Simulation summary

We ran HSE on the P–vacancy complex (PC–VC) in 4H-CSi in P6<sub>3</sub>mc (4H polytype, charge 0, spin 1/2, on the hexagonal site of C and the quasi-cubic site of C, about Cs symmetry, nucleus: P with 4 Si at 2.14 to 2.26 Å, part of the defect, 3.4 Å from the atom with the most spin) (remark: this charge is never the stable one; the isotropic part lacks core polarization) and found that its ³¹P A-tensor principal component of least magnitude is -25.5 MHz, its ³¹P hyperfine parameter A<sub>yy</sub> (principal value of intermediate magnitude) is -25.7 MHz and its largest-magnitude principal value of the ³¹P hyperfine tensor is -29.6 MHz.
We ran HSE on the P–H complex (P<sub>Si</sub>–H<sub>i</sub>) in low quartz (O<sub>2</sub>Si) (charge +1, spin 1/2, about C1 symmetry, nucleus: P with 3 O at 1.51 to 1.55 Å, part of the defect and with the most spin) (remark: this charge is never the stable one; the isotropic part lacks core polarization) and found that its ³¹P A-tensor principal component of least magnitude is 2410 MHz, its ³¹P hyperfine parameter A<sub>yy</sub> (principal value of intermediate magnitude) is 2412 MHz and its largest-magnitude principal value of the ³¹P hyperfine tensor is 2973 MHz.
We ran HSE on a P dopant on a N site (PN) in wurtzite AlN (charge +1, spin 1/2, about C3v symmetry, nucleus: P with 4 Al at 2.22 to 2.42 Å, part of the defect and with the most spin) (remark: the isotropic part lacks core polarization) and found that its ³¹P A-tensor principal component of least magnitude is -167 MHz, its ³¹P hyperfine parameter A<sub>yy</sub> (principal value of intermediate magnitude) is -167 MHz and its largest-magnitude principal value of the ³¹P hyperfine tensor is 458 MHz.
When the In vacancy (VIn) in zinc-blende InP (charge -2, spin 1/2, about C3v symmetry, nucleus: P with 4 In at 2.56 to 2.58 Å, 4.08 Å from the atom with the most spin, mean of 3 alike) is calculated with HSE (remark: the isotropic part lacks core polarization), the ³¹P A-tensor principal component of least magnitude is 20.1 MHz, the ³¹P hyperfine parameter A<sub>yy</sub> (principal value of intermediate magnitude) is 20.7 MHz and the largest-magnitude principal value of the ³¹P hyperfine tensor is 64.4 MHz.
When the P vacancy (VP) in zinc-blende GaP in F-43m (charge 0, spin 1/2, about Cs symmetry, nucleus: P with 4 Ga at 2.35 to 2.38 Å, 4.57 Å from the atom with the most spin, mean of 2 alike) is calculated with HSE (remark: this charge is never the stable one; the isotropic part lacks core polarization), the ³¹P A-tensor principal component of least magnitude is 82.5 MHz, the ³¹P hyperfine parameter A<sub>yy</sub> (principal value of intermediate magnitude) is 84.2 MHz and the largest-magnitude principal value of the ³¹P hyperfine tensor is 119 MHz.
We ran HSE on the P–vacancy complex (PGe–VSi) in zinc-blende Si<sub>0.5</sub>Ge<sub>0.5</sub> (an ordered alloy, charge 0, spin 1/2, about Cs symmetry, nucleus: P with 3 Si at 2.30 Å, part of the defect, 3.86 Å from the atom with the most spin) (remark: the isotropic part lacks core polarization) and found that its ³¹P A-tensor principal component of least magnitude is 13.5 MHz, its ³¹P hyperfine parameter A<sub>yy</sub> (principal value of intermediate magnitude) is 13.7 MHz and its largest-magnitude principal value of the ³¹P hyperfine tensor is 18.9 MHz.